Calculated properties

Within r2SCAN meta-GGA, Ta on Hf's site next to interstitial H in monoclinic HfO2 (P21/c) (net spin 0 μB at charge 0 and 1 μB at charge -1) (remark: such energies were too low in their lab check) is found to have a vertical defect-to-conduction-band transition energy, initial charge -1 of 1.14 eV.

A Si–vacancy defect pair (Si_Al–Va_N) in 2H-AlN (overall spin moment 0 μB when the defect charge is -2, 1 μB when it is -3) was studied in r2SCAN meta-GGA (remark: one charge is never the lowest (negative U); such energies were too low in their lab check), where its vertical defect-to-conduction-band transition energy, initial charge -3 equals 1.39 eV and its vertical photoluminescence energy for hole capture at charge -3 equals 3.51 eV.

Within DD-r²SCAN, Be on Ga's site next to F on N's site in wurtzite GaN (P63mc) (net spin 1 μB at charge 0 and 0 μB at charge -1) (remark: one charge is never the lowest (negative U); such values missed their lab check) is found to have a vertical defect-to-conduction-band transition energy, initial charge -1 of 1.91 eV and a vertical photoluminescence energy for hole capture at charge -1 of 1.78 eV.

C substituting for Si (C_Si) in beta-Si3N4 (overall spin moment 0 μB when the defect charge is -2, 1 μB when it is -3) was studied in DD-r²SCAN (remark: one charge is never the lowest (negative U); such values missed their lab check), where its vertical defect-to-conduction-band transition energy, initial charge -3 equals 2.95 eV and its vertical photoluminescence energy for hole capture at charge -3 equals 4.00 eV.

Within DD-r²SCAN, a vacant N site (Va_N) in c-BN (overall spin moment 1 μB when the defect charge is 0, 0 μB when it is -1) (remark: a lower electronic state was found; such values missed their lab check) is found to have a vertical defect-to-conduction-band transition energy, initial charge -1 of 3.31 eV, a vertical photoluminescence energy for hole capture at charge -1 of 3.37 eV and a vertical optical transition energy for hole ionization at q = 0 of 6.64 eV.

Within HSE06 hybrid DFT, a vacancy of O next to interstitial H in HfZrO4 (Pc) (on the O site with 2 Hf + 2 Zr neighbours at a mean 2.19 Å, net spin 0 μB at charge -1 and 1 μB at charge -2, in a metastable form at charge -2) (remark: such energies were too low in their lab check) is found to have a vertical defect-to-conduction-band transition energy, initial charge -2 of 1.14 eV.

Within DD-r²SCAN, a S–O defect pair (S_Si–O_i) in diamond cubic Si (Fd-3m, no. 227) (spin magnetic moments of 1 and 0 μB in charge states +1 and 0, respectively, metastable in charge state 0) (remark: such values missed their lab check) is found to have a vertical defect-to-conduction-band transition energy, initial charge 0 of 0.48 eV and a vertical photoluminescence energy for hole capture at charge 0 of 0.66 eV.

Rh substituting for Sn (Rh_Sn) in rutile SnO2 (overall spin moment 1 μB when the defect charge is 0, 0 μB when it is -1) was studied in HSE06 hybrid DFT (remark: such energies were too low in their lab check), where its vertical defect-to-conduction-band transition energy, initial charge -1 equals 1.36 eV and its vertical photoluminescence energy for hole capture at charge -1 equals 1.50 eV.

Si substituting for Y (Si_Y) in C-type Y2O3 (Y sublattice position coordinated by 6 O atoms, mean separation 2.28 Å, total spin magnetization 0 μB (charge state -1), 1 μB (charge state -2), metastable state of the -1 defect) was studied in HISS (remark: it has rearranged away from the named sites; such values missed their lab check), where its vertical defect-to-conduction-band transition energy, initial charge -2 equals 2.09 eV.

As on Al's site in α-Al2O3 (R-3c) (net spin 0 μB at charge -2 and 1 μB at charge -3) was studied in HSE06 hybrid DFT (remark: one charge is never the lowest (negative U); such energies were too low in their lab check), where its vertical defect-to-conduction-band transition energy, initial charge -3 equals 2.45 eV and its vertical photoluminescence energy for hole capture at charge -3 equals 5.67 eV.

Within r2SCAN meta-GGA, Re on In's site in bixbyite In2O3 (Ia-3) (on the In site with 6 O neighbours at a mean 2.19 Å, net spin 1 μB at charge +3 and 2 μB at charge +2) (remark: such energies were too low in their lab check) is found to have a vertical defect-to-conduction-band transition energy, initial charge +2 of 1.56 eV.

Within r2SCAN meta-GGA, interstitial O in hexagonal La2O3 (P-3m1) (net spin 0 μB at charge 0 and 1 μB at charge -1, in a metastable form at charge -1) (remark: one charge is never the lowest (negative U); depends on the cell's size; such energies were too low in their lab check) is found to have a vertical defect-to-conduction-band transition energy, initial charge -1 of 0.92 eV.